With r²SCAN+rVV10, we obtain for F6 La1 Li1 Sr1 [P3, trigonal] a shear modulus of 33 GPa and a Young's modulus of 85 GPa.

With r²SCAN+U, we obtain for F6 Mn1 Ti1 [Fm-3m, cubic] a net moment of 0.00 μB per atom.

Calculations on O4 S2 Zr3 [I4/mmm, tetragonal] with DFT (r2SCAN) yield a Debye mean of the sound speeds of 4.72 km/s, a highest sound speed in any direction of 8.27 km/s, a lowest sound speed in any direction of 3.77 km/s, an acoustic impedance of a polycrystal of 44.1 MRayl and a least lattice thermal conductivity at 300 K by Cahill's model of 1.28 W/(m K).

Calculations on Br3 Ca1 In1 [Cmcm, orthorhombic] with hybrid DFT (HSE06) yield a theoretical band gap of 3.75 eV.

With DFT (r2SCAN), we obtain for K2CuFe(CN)6 [P-1] (remark: the magnetic order is undecided) a largest atomic moment of 0.70 μB, a magnetisation of 0.05 T and a lead of parallel spins over the best other order of 0.0 meV per magnetic atom.

With DFT (r2SCAN), we obtain for Co2 P2 U1 [I4/mmm, tetragonal] a largest atomic moment of 2.16 μB, a magnetisation of 0.35 T, a size of the spin polarisation at Fermi level of 18 % and a lead of parallel spins over the best other order of -28.4 meV per magnetic atom.

With DFT (r2SCAN), we obtain for Hg2 Pd6 Pt1 Tl1 [Cmmm, orthorhombic] a shear modulus of 40 GPa and a Young's modulus of 110 GPa.

With DFT (PBE), we obtain for Ga1 Sb2 Zr5 [I4/mcm, tetragonal] a density of 7.44 g/cm³, a cohesive energy of 5.59 eV/atom and a states at Fermi level of 0.57 per eV per atom.

With hybrid DFT (HSE06), we obtain for Ag1 Cl3 Mn1 [P6_322, hexagonal] a theoretical least direct gap of 4.17 eV.

Calculations on Bi1 Hg1 K1 [P6_3mc, hexagonal] (NSP calculation) with hybrid DFT (HSE06) yield a density of 6.59 g/cm³.

Calculations on F2 Fe1 [P-31m, trigonal] with r²SCAN+U yield a density of 4.30 g/cm³ and an energy above competing phases of 52 meV/atom. When F2 Fe1 (rutile, P42/mnm) is measured, the density is 4.28 g/cm³.

With HSEsol, we obtain for Mg2 S1 Te1 [I-42d, tetragonal] a volume of 27.2 Å³ per atom.

With r²SCAN+rVV10, we obtain for Ba4CdZnP4 [Cm] an energy of formation of -1.08 eV per atom.

Calculations on Ca6NiP4 [P63mc] with DFT (r2SCAN) yield a net moment of 0.00 μB per atom.

Calculations on Fe(OH)Cl [I-4] with DFT (r2SCAN) yield a volume of 14.4 Å³ per atom.

Calculations on Ba2 O6 Th1 Ti1 [Fm-3m, cubic] with DFT (r2SCAN) yield a theoretical least direct gap of 3.43 eV.